{"formula": "In2BP2As", "sg": "Cm", "xc": "HSE06", "theoretical min. direct gap [eV]": 0.927}